Relaxed structures from a DFT study of interstitial C near the interface of nitrided SiO2 on the polar faces of 4H-SiC

They can include metastable forms and reference structures, such as a clean host or a free molecule. Learned potentials proposed many of the starting structures, and made any amorphous part.

A periodic cell (C84H3N13O62Si122, charge -1, net moment 1 μB), relaxed in r2SCAN:
284
Lattice="11.0972 0 0 -0.4268 11.089 0 -0.4669 -0.38 26.8402" pbc="T T T"
C 7.978 0.708 0.531
C 2.015 2.065 0.709
C 6.33 6.524 0.749
C 3.277 7.293 0.685
C 0.199 7.956 0.677
C 10.12 2.946 0.788
N 4.995 1.384 0.909
C 1.206 5.064 0.852
N 8.365 8.792 0.874
N 5.396 9.571 0.854
N 2.44 10.256 0.93
N 10.533 10.977 0.885
N 7.083 3.616 0.957
N 4.183 4.291 0.961
N 9.24 5.832 0.993
Si 7.094 10.012 1.246
Si 9.719 1.141 1.301
Si 6.671 1.91 1.339
Si 5.017 7.859 1.276
Si 1.985 8.557 1.323
Si 10.036 9.295 1.287
Si 1.567 0.329 1.354
Si 3.748 2.595 1.355
Si 0.754 3.34 1.419
Si 8.765 4.144 1.421
Si 5.831 4.784 1.428
Si 2.935 5.521 1.419
Si 8.038 7.083 1.397
Si 4.13 10.764 1.352
Si -0.168 6.257 1.456
C 1.568 0.384 3.237
C 9.672 1.141 3.2
C 6.7 1.863 3.225
C 3.704 2.598 3.246
C 4.984 7.779 3.189
C 1.984 8.502 3.216
C 10.114 9.244 3.196
C 7.119 10.035 3.171
C 4.134 10.739 3.236
C 0.735 3.342 3.28
C 8.818 4.096 3.284
C 5.845 4.836 3.291
C 2.873 5.57 3.282
C -0.13 6.294 3.301
C 7.969 7.064 3.268
Si 8.826 10.493 3.836
Si 6.269 0.148 3.868
Si 3.278 0.876 3.88
Si 0.289 1.611 3.873
Si 8.394 2.362 3.879
Si 5.419 3.097 3.889
Si 2.444 3.836 3.905
Si 10.534 4.57 3.911
Si 7.545 5.336 3.917
Si 4.572 6.07 3.902
Si 1.58 6.79 3.898
Si 9.679 7.543 3.896
Si 6.689 8.305 3.856
Si 3.701 9.012 3.856
Si 0.712 9.743 3.861
C 8.825 10.486 5.738
C 6.271 0.146 5.764
C 3.283 0.88 5.767
C 0.287 1.615 5.756
C 8.396 2.362 5.766
C 5.426 3.103 5.772
C 2.438 3.841 5.782
C 10.532 4.58 5.783
C 7.544 5.333 5.795
C 4.568 6.071 5.788
C 1.576 6.79 5.781
C 9.676 7.538 5.776
C 6.684 8.29 5.763
C 3.702 9.01 5.758
C 0.716 9.739 5.751
Si 1.571 0.376 6.378
Si 9.674 1.123 6.375
Si 6.695 1.868 6.413
Si 3.725 2.608 6.394
Si 0.719 3.347 6.386
Si 8.82 4.092 6.402
Si 5.84 4.831 6.422
Si 2.864 5.568 6.417
Si -0.139 6.309 6.406
Si 7.967 7.058 6.416
Si 4.983 7.793 6.419
Si 1.996 8.512 6.401
Si 10.105 9.258 6.391
Si 7.119 10.007 6.404
Si 4.139 10.739 6.396
C 1.574 0.373 8.248
C 9.668 1.122 8.242
C 6.69 1.87 8.303
C 3.735 2.615 8.259
C 0.715 3.356 8.25
C 8.815 4.098 8.273
C 5.835 4.831 8.308
C 2.864 5.568 8.296
C -0.144 6.316 8.283
C 7.968 7.055 8.306
C 4.98 7.789 8.31
C 1.994 8.505 8.283
C 10.105 9.256 8.271
C 7.118 10.003 8.297
C 4.144 10.738 8.281
Si 2.026 2.117 8.828
Si -0.153 -0.105 8.879
Si 7.974 0.64 8.936
Si 4.978 1.373 8.949
Si 10.087 2.848 8.86
Si 7.118 3.6 8.939
Si 1.148 5.097 8.898
Si 9.255 5.815 8.932
Si 6.26 6.557 8.949
Si 0.285 8.035 8.943
Si 8.405 8.782 8.943
Si 2.442 10.221 8.898
Si 4.131 4.329 8.957
Si 3.273 7.289 8.963
Si 5.41 9.509 8.958
C -0.161 -0.1 10.743
C 2.037 2.122 10.651
C 10.08 2.848 10.711
C 7.978 0.648 10.832
C 7.125 3.604 10.831
C 1.146 5.102 10.767
C 9.26 5.813 10.83
C 6.263 6.557 10.843
C 8.413 8.79 10.84
C 2.443 10.204 10.761
C 4.967 1.373 10.856
C 4.13 4.327 10.866
C 3.261 7.286 10.875
C 0.275 8.033 10.854
C 5.403 9.505 10.863
Si 1.577 0.399 11.227
Si 0.726 3.319 11.186
Si 9.716 1.153 11.432
Si 8.856 4.073 11.438
Si 7.981 7.062 11.445
Si 6.682 1.878 11.459
Si 3.663 2.59 11.511
Si 5.848 4.828 11.482
Si 2.832 5.55 11.498
Si -0.13 6.294 11.486
Si 4.972 7.769 11.506
Si 1.968 8.534 11.51
Si 10.131 9.304 11.485
Si 7.116 10.014 11.469
Si 4.099 10.738 11.512
C 1.893 0.481 12.912
C 0.74 3.28 12.925
C 9.733 1.184 13.328
C 6.679 1.892 13.33
C 7.997 7.071 13.313
C 3.678 2.645 13.449
C 8.897 4.067 13.354
C 5.897 4.843 13.39
C 2.813 5.527 13.429
C -0.136 6.275 13.43
C 4.963 7.732 13.428
C 1.949 8.536 13.427
C 10.138 9.333 13.416
C 7.131 10.022 13.359
C 4.146 10.707 13.431
Si 8.412 2.367 13.921
Si 2.204 3.762 13.931
Si -0.376 4.417 13.894
Si 7.648 5.339 13.922
Si 6.271 0.16 13.985
Si 5.42 3.144 14.015
Si 9.677 7.597 13.974
Si 6.696 8.279 13.979
Si 3.679 8.991 13.985
Si 8.834 10.569 13.955
Si 3.298 0.893 14.111
Si 0.305 1.89 14.104
Si 4.546 5.973 14.055
Si 1.553 6.74 14.096
C 1.475 0.47 14.335
Si 0.692 9.756 14.28
C 0.686 3.464 15.245
O 7.903 5.441 15.548
H 6.711 8.269 15.462
O 8.464 2.204 15.568
O 3.484 8.85 15.613
O 8.644 10.742 15.603
N 6.411 0.418 15.728
O 3.817 1.01 15.719
O 4.55 5.682 15.701
N 9.503 7.731 15.701
N 5.49 3.142 15.779
N 1.609 6.692 15.895
N 0.74 9.27 15.98
Si 8.023 0.764 16.205
Si 5.207 1.504 16.342
H 0.664 3.496 16.333
Si 8.953 6.282 16.444
Si 2.15 8.308 16.362
Si 5.023 4.503 16.734
O 10.293 5.38 16.754
Si -0.633 8.668 16.798
Si 0.578 6.154 17.203
O 8.021 0.882 17.792
O 3.908 3.91 17.808
O 6.09 5.185 17.762
O 8.204 6.76 17.769
O -0.01 7.557 17.819
O 2.646 8.222 17.882
O 9.72 9.59 17.909
O 5.081 1.58 17.973
Si 6.858 6.36 18.545
O 1.143 5.554 18.636
Si 4.037 2.578 18.737
O 5.949 7.694 18.698
O 0.291 0.593 18.811
O 2.585 1.883 18.897
Si 10.005 10.436 19.245
Si 7.648 0.399 19.276
O 2.052 10.32 19.302
O 6.053 10.353 19.319
Si 2.489 8.767 19.375
Si 1.756 0.665 19.508
Si 5.548 8.856 19.748
O 9.02 -0.218 19.84
O 7.415 5.832 19.964
Si 0.675 6.322 20.028
O 3.962 8.79 20.04
O 7.397 1.739 20.145
O 10.132 6.201 20.14
O 1.453 7.768 20.138
O 4.575 2.846 20.235
O -0.378 9.778 20.587
Si 8.788 5.524 20.763
O 8.903 3.896 20.875
O 1.48 0.812 21.119
O 6.262 8.461 21.139
Si 7.896 2.712 21.347
O 1.171 5.59 21.4
Si 5.098 2.626 21.739
Si 0.229 10.672 21.817
O 6.524 3.383 21.913
O 5.405 1.077 22.139
O 8.566 6.14 22.234
O 7.619 10.423 22.186
O 8.632 1.846 22.508
Si 6.616 9.21 22.507
O 10.552 0.101 22.749
O 3.965 3.123 22.765
O 1.26 9.903 22.806
Si 8.992 0.345 23.002
Si 1.275 5.768 22.995
O 5.305 9.813 23.229
O 2.329 6.916 23.43
Si 5.274 0.239 23.518
Si 7.716 6.609 23.5
O 7.32 8.162 23.471
O 1.812 4.374 23.589
O 6.385 5.7 23.662
O -0.116 6.134 23.725
O 3.72 0.22 23.884
Si 3.173 3.662 24.053
Si 2.031 10.356 24.163
O 8.655 0.028 24.575
O 6.153 0.865 24.75
O 4.573 7.316 24.67
O 4.193 4.679 24.79
Si 5.284 5.865 24.823
O 8.62 6.532 24.819
Si 2.976 7.517 24.776
O 2.56 9.051 24.931
O 1.496 0.13 25.124
O 2.646 2.525 25.075
Si 10.115 6.055 25.09
O -0.061 2.161 25.199
O 8.26 2.379 25.338
O 9.978 4.471 25.449
Si 7.606 0.87 25.501
Si 1.413 1.652 25.68
Si 9.727 2.915 25.813
O 2.521 6.694 26.107
O -0.294 7.153 26.105
O 6.122 5.882 26.197
H 0.787 4.689 26.602

A periodic cell (C84H3N13O62Si122, charge -1, net moment 1 μB), relaxed in r2SCAN:
284
Lattice="11.0972 0 0 -0.4268 11.089 0 -0.4669 -0.38 26.8402" pbc="T T T"
C 7.97 0.715 0.543
C 2.013 2.079 0.705
C 3.272 7.303 0.698
C 0.193 7.965 0.684
C 10.115 2.955 0.793
C 6.326 6.528 0.758
N 4.989 1.391 0.921
C 1.201 5.077 0.862
N 8.353 8.799 0.876
N 5.387 9.578 0.863
N 2.432 10.265 0.935
N 10.525 10.988 0.886
N 7.081 3.622 0.969
N 4.179 4.299 0.971
N 9.236 5.84 1.003
Si 9.713 1.15 1.308
Si 5.013 7.865 1.287
Si 1.978 8.567 1.335
Si 10.024 9.305 1.288
Si 7.084 10.019 1.256
Si 1.559 0.344 1.353
Si 6.665 1.916 1.354
Si 3.743 2.603 1.365
Si 0.75 3.351 1.424
Si 8.763 4.151 1.433
Si 5.828 4.79 1.441
Si 2.93 5.529 1.432
Si 8.033 7.09 1.408
Si 4.121 10.771 1.363
Si -0.172 6.268 1.469
C 1.558 0.406 3.231
C 9.664 1.152 3.206
C 6.693 1.869 3.241
C 4.98 7.783 3.199
C 1.972 8.517 3.23
C 10.098 9.257 3.191
C 7.107 10.042 3.18
C 4.123 10.746 3.246
C 3.697 2.605 3.258
C 0.73 3.356 3.286
C 8.818 4.104 3.297
C 5.843 4.84 3.303
C 2.87 5.577 3.295
C -0.132 6.306 3.316
C 7.966 7.072 3.279
Si 0.687 9.772 3.849
Si 8.812 10.506 3.843
Si 6.256 0.153 3.881
Si 3.267 0.881 3.89
Si 0.278 1.629 3.881
Si 8.389 2.37 3.892
Si 5.411 3.101 3.904
Si 2.439 3.842 3.919
Si 10.534 4.581 3.927
Si 7.544 5.343 3.928
Si 4.572 6.073 3.912
Si 1.58 6.8 3.914
Si 9.677 7.558 3.907
Si 6.685 8.31 3.867
Si 3.698 9.017 3.868
C 0.67 9.79 5.717
C 8.799 10.506 5.744
C 6.249 0.147 5.778
C 3.267 0.879 5.78
C 0.27 1.644 5.766
C 8.391 2.37 5.781
C 5.418 3.1 5.79
C 2.437 3.845 5.798
C 10.537 4.595 5.801
C 7.549 5.337 5.806
C 4.578 6.063 5.795
C 1.588 6.805 5.805
C 9.68 7.559 5.789
C 6.682 8.29 5.772
C 3.699 9.004 5.774
Si 1.544 0.409 6.39
Si 9.666 1.132 6.395
Si 6.69 1.865 6.42
Si 3.714 2.6 6.415
Si 0.721 3.365 6.418
Si 8.827 4.1 6.413
Si 5.85 4.825 6.434
Si 2.883 5.568 6.434
Si -0.129 6.33 6.421
Si 7.977 7.062 6.425
Si 4.986 7.775 6.434
Si 1.948 8.574 6.353
Si 10.078 9.291 6.406
Si 7.098 10.01 6.415
Si 4.115 10.729 6.417
C 1.675 8.836 8.14
C 1.518 0.484 8.26
C 9.659 1.133 8.273
C 6.693 1.856 8.308
C 3.737 2.562 8.289
C 0.727 3.396 8.297
C 8.833 4.101 8.284
C 5.87 4.8 8.323
C 2.937 5.462 8.301
C -0.108 6.346 8.291
C 8.019 7.042 8.314
C 5.084 7.722 8.316
C 10.001 9.317 8.292
C 7.067 10 8.308
C 4.102 10.7 8.306
Si -0.153 -0.073 8.932
Si 7.966 0.626 8.939
Si 4.991 1.331 8.944
Si 2.011 2.137 8.894
Si 10.096 2.858 8.875
Si 7.145 3.578 8.947
Si 1.196 5.14 8.92
Si 9.301 5.812 8.943
Si 8.355 8.792 8.948
Si 2.349 10.366 8.942
Si 4.178 4.246 8.964
Si 6.349 6.516 8.961
Si 0.169 8.096 8.951
Si 5.377 9.461 8.97
Si 3.584 6.986 9.149
C 2.324 8.156 9.204
C 10.1 2.836 10.726
C -0.118 -0.093 10.843
C 7.987 0.621 10.837
C 5.006 1.333 10.838
C 2.043 2.08 10.755
C 7.159 3.574 10.841
C 1.202 5.118 10.784
C 9.301 5.786 10.844
C 8.397 8.778 10.843
C 4.183 4.257 10.876
C 6.342 6.51 10.861
C 0.205 8.027 10.861
C 5.402 9.447 10.872
C 2.41 10.29 10.85
C 3.472 7.082 11.045
Si 0.745 3.347 11.173
Si 2.053 8.422 11.153
Si 9.709 1.142 11.442
Si 6.703 1.855 11.45
Si 8.881 4.058 11.448
Si 1.582 0.4 11.515
Si 3.717 2.555 11.477
Si 5.889 4.795 11.496
Si -0.101 6.29 11.499
Si 8.03 7.035 11.456
Si 10.104 9.286 11.495
Si 7.108 9.987 11.469
Si 4.125 10.702 11.466
Si 2.899 5.453 11.584
Si 5.075 7.699 11.589
C 0.746 3.319 12.901
C 9.726 1.165 13.344
C 6.688 1.868 13.322
C 8.022 7.049 13.325
C 1.988 8.456 13.312
C 3.695 2.58 13.392
C 8.912 4.042 13.371
C 5.919 4.814 13.416
C 10.114 9.31 13.402
C 7.119 10.001 13.361
C 4.138 10.692 13.358
C 1.59 0.404 13.502
C 2.845 5.45 13.503
C -0.11 6.243 13.457
C 5.023 7.713 13.493
Si 0.359 1.821 13.914
Si 8.41 2.351 13.932
Si 2.219 3.704 13.939
Si -0.361 4.375 13.918
Si 7.678 5.322 13.941
Si 3.674 8.954 13.912
Si 6.253 0.141 13.954
Si 3.334 0.858 14.017
Si 5.427 3.109 14.002
Si 9.701 7.574 13.966
Si 6.737 8.262 14.026
Si 0.75 9.704 14.035
Si 8.815 10.549 13.959
Si 4.576 5.952 14.094
Si 1.594 6.74 14.066
C 0.726 3.268 15.223
H 6.807 8.277 15.504
O 8.385 2.191 15.577
O 7.964 5.443 15.562
O 3.5 8.941 15.55
O 8.56 10.74 15.598
N 6.301 0.396 15.706
O 3.636 0.946 15.65
O 4.597 5.682 15.741
N 9.526 7.767 15.684
N 5.377 3.086 15.771
N 0.751 9.423 15.812
N 1.647 6.791 15.87
Si 7.923 0.752 16.198
Si 5.054 1.445 16.304
H 0.699 3.235 16.312
Si 2.147 8.436 16.279
Si 9.003 6.317 16.444
O 10.37 5.44 16.728
Si -0.597 8.773 16.697
Si 5.033 4.479 16.752
Si 0.63 6.26 17.179
O 0.044 7.685 17.74
O 7.922 0.874 17.781
O 3.925 3.928 17.849
O 6.147 5.136 17.752
O 8.235 6.767 17.769
O 2.6 8.437 17.818
O 9.777 9.688 17.83
O 4.901 1.502 17.927
Si 6.886 6.339 18.532
O 1.173 5.658 18.616
O 5.957 7.662 18.694
O 0.277 0.657 18.842
Si 3.999 2.584 18.76
O 2.512 1.996 18.988
Si 10.013 10.466 19.217
Si 7.625 0.38 19.277
O 6.032 10.335 19.324
Si 2.472 8.86 19.351
O 2.075 10.428 19.386
Si 1.719 0.743 19.58
Si 5.537 8.831 19.735
O 9.003 -0.256 19.794
O 7.439 5.822 19.955
Si 0.689 6.385 20.02
O 3.949 8.779 19.995
O 7.416 1.727 20.148
O 10.146 6.222 20.125
O 1.439 7.845 20.098
O 4.631 2.805 20.225
O -0.379 9.804 20.563
Si 8.812 5.524 20.757
O 8.931 3.893 20.866
O 6.225 8.447 21.142
O 1.409 0.864 21.183
Si 7.923 2.708 21.343
O 1.193 5.663 21.39
Si 5.131 2.616 21.743
Si 0.202 10.668 21.831
O 6.552 3.383 21.91
O 5.436 1.072 22.152
O 8.579 6.131 22.23
O 7.58 10.435 22.162
O 8.658 1.839 22.501
Si 6.597 9.208 22.5
O 10.515 0.03 22.779
O 3.989 3.123 22.754
O 1.254 9.901 22.8
Si 8.963 0.328 23.006
Si 1.289 5.792 22.992
O 5.299 9.807 23.25
O 2.339 6.935 23.443
O 7.336 8.168 23.446
Si 5.272 0.238 23.53
O 1.832 4.383 23.539
Si 7.727 6.614 23.493
O 6.392 5.712 23.665
O -0.102 6.132 23.732
O 3.71 0.231 23.859
Si 3.182 3.669 24.033
Si 2.027 10.365 24.156
O 8.61 0.014 24.572
O 4.582 7.327 24.683
O 6.129 0.871 24.772
O 4.195 4.689 24.776
Si 5.29 5.873 24.828
O 8.63 6.546 24.811
Si 2.985 7.534 24.79
O 2.568 9.07 24.932
O 1.495 0.145 25.116
O 2.639 2.541 25.057
Si 10.12 6.06 25.094
O -0.067 2.169 25.199
O 8.258 2.373 25.339
Si 7.589 0.871 25.514
O 9.969 4.476 25.451
Si 1.412 1.666 25.675
Si 9.721 2.92 25.817
O 2.523 6.711 26.117
O -0.293 7.157 26.113
O 6.12 5.878 26.206
H 0.783 4.706 26.612

A periodic cell (C84H3N13O62Si122, charge +2), relaxed in r2SCAN:
284
Lattice="11.0972 0 0 -0.4268 11.089 0 -0.4669 -0.38 26.8402" pbc="T T T"
C 7.973 0.71 0.535
C 2.009 2.066 0.716
C 3.272 7.296 0.687
C 0.196 7.959 0.68
C 10.115 2.949 0.79
C 6.329 6.527 0.751
N 4.989 1.387 0.916
C 1.201 5.067 0.859
N 8.36 8.796 0.881
N 5.39 9.577 0.86
N 2.434 10.26 0.939
N 10.528 10.981 0.894
N 7.078 3.618 0.964
N 4.177 4.293 0.971
N 9.236 5.835 1.002
Si 7.089 10.018 1.237
Si 1.561 0.333 1.349
Si 9.714 1.146 1.294
Si 6.666 1.912 1.332
Si 3.741 2.597 1.348
Si 5.013 7.863 1.266
Si 1.98 8.56 1.319
Si 10.031 9.299 1.279
Si 4.124 10.768 1.346
Si 0.748 3.341 1.415
Si 8.761 4.146 1.414
Si 5.826 4.787 1.422
Si 2.93 5.524 1.415
Si 8.034 7.087 1.392
Si -0.172 6.26 1.453
C 1.561 0.387 3.246
C 9.666 1.144 3.206
C 6.693 1.866 3.232
C 4.977 7.783 3.192
C 1.977 8.507 3.224
C 10.109 9.248 3.203
C 7.112 10.038 3.177
C 4.126 10.743 3.242
C 3.697 2.601 3.253
C 0.729 3.344 3.288
C 8.813 4.099 3.289
C 5.839 4.84 3.295
C 2.867 5.574 3.289
C -0.135 6.298 3.309
C 7.963 7.068 3.273
Si 6.682 8.308 3.844
Si 3.695 9.016 3.847
Si 8.819 10.496 3.825
Si 6.261 0.151 3.86
Si 3.272 0.879 3.873
Si 0.283 1.614 3.865
Si 8.388 2.365 3.868
Si 5.411 3.101 3.879
Si 2.438 3.84 3.895
Si 10.528 4.572 3.902
Si 7.539 5.34 3.905
Si 4.567 6.074 3.89
Si 1.575 6.796 3.891
Si 9.673 7.547 3.886
Si 0.705 9.747 3.855
C 8.816 10.49 5.743
C 6.259 0.149 5.774
C 3.274 0.884 5.779
C 0.281 1.618 5.768
C 8.389 2.365 5.771
C 5.418 3.106 5.777
C 2.43 3.846 5.789
C 10.526 4.582 5.79
C 7.537 5.337 5.796
C 4.563 6.075 5.789
C 1.57 6.8 5.792
C 9.668 7.543 5.779
C 6.676 8.293 5.765
C 3.694 9.015 5.768
C 0.709 9.745 5.764
Si 1.564 0.38 6.365
Si 9.664 1.124 6.358
Si 6.687 1.872 6.394
Si 3.716 2.613 6.379
Si 0.713 3.352 6.372
Si 8.811 4.097 6.384
Si 5.834 4.836 6.403
Si 2.86 5.575 6.397
Si -0.148 6.315 6.387
Si 7.959 7.061 6.398
Si 4.977 7.796 6.403
Si 1.991 8.521 6.396
Si 10.095 9.261 6.375
Si 7.109 10.008 6.387
Si 4.127 10.74 6.388
C 9.656 1.123 8.248
C 1.563 0.38 8.272
C 6.682 1.875 8.302
C 3.725 2.619 8.269
C 0.709 3.361 8.267
C 8.805 4.103 8.271
C 5.828 4.834 8.309
C 2.862 5.575 8.293
C -0.154 6.324 8.279
C 7.96 7.057 8.308
C 4.974 7.791 8.313
C 1.988 8.519 8.313
C 10.093 9.258 8.279
C 7.106 10.004 8.301
C 4.127 10.74 8.306
Si 10.927 -0.106 8.849
Si 2.02 2.125 8.809
Si 10.07 2.854 8.835
Si 7.957 0.64 8.912
Si 4.977 1.379 8.925
Si 7.11 3.605 8.92
Si 4.128 4.338 8.935
Si 1.145 5.117 8.867
Si 9.246 5.819 8.913
Si 6.253 6.559 8.934
Si 3.273 7.29 8.947
Si 0.273 8.035 8.926
Si 8.391 8.78 8.926
Si 5.403 9.506 8.943
Si 2.426 10.236 8.907
C 2.032 2.139 10.679
C 10.066 2.851 10.702
C 1.146 5.132 10.744
C -0.185 -0.101 10.757
C 7.957 0.645 10.827
C 4.97 1.376 10.847
C 7.117 3.607 10.829
C 9.254 5.816 10.831
C 6.255 6.557 10.844
C 8.4 8.789 10.843
C 4.126 4.331 10.868
C 3.261 7.287 10.875
C 0.265 8.034 10.857
C 5.392 9.501 10.869
C 2.404 10.246 10.862
Si 1.525 0.442 11.135
Si 0.703 3.37 11.113
Si 9.67 1.16 11.386
Si 6.68 1.887 11.441
Si 8.841 4.082 11.417
Si 7.97 7.056 11.436
Si 3.692 2.603 11.468
Si 5.847 4.834 11.473
Si 2.829 5.551 11.485
Si -0.141 6.295 11.47
Si 4.971 7.763 11.501
Si 1.961 8.502 11.491
Si 10.107 9.28 11.464
Si 7.107 10.01 11.461
Si 4.126 10.747 11.485
C 0.73 3.386 12.855
C 1.337 0.68 12.987
C 9.691 1.172 13.309
C 6.671 1.89 13.325
C 8.886 4.063 13.349
C 7.984 7.062 13.31
C 3.669 2.588 13.429
C 5.89 4.838 13.39
C 2.821 5.489 13.438
C -0.137 6.276 13.447
C 4.964 7.722 13.435
C 1.979 8.455 13.402
C 10.133 9.313 13.417
C 7.13 10.01 13.363
C 4.158 10.7 13.417
Si 0.146 2.026 13.91
Si 8.374 2.381 13.934
Si 2.205 3.74 13.911
Si -0.416 4.455 13.891
Si 7.638 5.337 13.931
Si 6.309 0.165 13.997
Si 5.441 3.152 14.027
Si 9.644 7.571 13.99
Si 6.694 8.264 13.996
Si 3.692 8.957 13.989
Si 8.82 10.547 13.971
C 1.808 0.207 14.069
Si 4.551 5.962 14.073
Si 1.566 6.682 14.125
Si 3.556 0.917 14.222
Si 0.69 9.486 14.251
C 0.701 3.327 15.202
O 7.923 5.424 15.545
H 6.709 8.264 15.476
O 8.473 2.2 15.565
O 3.461 8.897 15.606
O 8.654 10.751 15.604
N 6.414 0.431 15.734
O 4.545 5.679 15.707
N 9.485 7.73 15.702
O 3.816 1.008 15.812
N 5.478 3.146 15.78
N 1.63 6.696 15.901
N 0.727 9.268 15.948
Si 8.035 0.766 16.24
H 0.653 3.263 16.287
Si 5.253 1.531 16.413
Si 2.165 8.304 16.393
Si 8.97 6.26 16.456
O 10.345 5.37 16.679
Si 5.027 4.52 16.77
Si 10.432 8.671 16.811
Si 0.594 6.153 17.231
O 8.011 0.897 17.808
O 3.913 3.911 17.815
O 6.115 5.198 17.753
O 8.246 6.722 17.786
O -0.005 7.565 17.794
O 2.649 8.235 17.894
O 9.731 9.618 17.901
O 5.116 1.614 18.016
O 1.147 5.557 18.646
Si 6.885 6.36 18.576
O 5.993 7.706 18.686
O 0.331 0.587 18.794
Si 4.048 2.604 18.794
O 2.614 1.875 18.898
Si 7.657 0.411 19.317
O 2.086 10.32 19.305
O 6.07 10.357 19.318
Si 10.031 10.452 19.262
Si 2.51 8.768 19.412
Si 1.781 0.662 19.532
O 9.044 -0.199 19.834
Si 5.582 8.854 19.761
O 7.432 5.82 19.979
O 3.993 8.768 20.034
O 10.146 6.196 20.143
Si 0.687 6.309 20.072
O 1.461 7.76 20.132
O 7.409 1.757 20.16
O 4.587 2.894 20.268
O -0.351 9.782 20.582
Si 8.805 5.523 20.797
O 8.923 3.899 20.897
O 1.493 0.811 21.129
O 6.302 8.457 21.138
Si 7.912 2.722 21.38
O 1.192 5.579 21.424
Si 5.113 2.65 21.781
Si 0.243 10.669 21.837
O 6.542 3.4 21.936
O 5.409 1.093 22.142
O 8.575 6.162 22.248
O 7.629 10.43 22.18
O 8.646 1.845 22.525
Si 6.629 9.216 22.515
O 10.559 0.097 22.75
O 3.972 3.141 22.792
O 1.274 9.895 22.812
Si 9.001 0.341 23.016
Si 1.287 5.768 23.027
O 5.301 9.817 23.202
O 2.342 6.92 23.439
Si 5.274 0.24 23.515
Si 7.718 6.622 23.518
O 7.325 8.175 23.489
O 1.815 4.376 23.625
O 6.387 5.712 23.667
O -0.113 6.14 23.731
O 3.72 0.224 23.882
Si 3.18 3.669 24.086
Si 2.039 10.356 24.174
O 8.66 0.022 24.584
O 6.154 0.856 24.75
O 4.581 7.324 24.702
O 4.2 4.685 24.822
Si 5.292 5.87 24.835
O 8.621 6.538 24.835
Si 2.983 7.522 24.788
O 2.568 9.056 24.949
O 1.497 0.129 25.13
O 2.657 2.523 25.1
Si 10.116 6.059 25.094
O -0.061 2.162 25.202
O 8.258 2.379 25.343
Si 7.606 0.869 25.497
O 9.979 4.476 25.459
Si 1.412 1.652 25.68
Si 9.726 2.918 25.808
O 2.512 6.696 26.115
O -0.291 7.153 26.115
O 6.139 5.882 26.207
H 0.781 4.691 26.609
